First-principles data

CaMoB4 (P6/mmm); r²SCAN; atomic volume: 10.0 Å³ per atom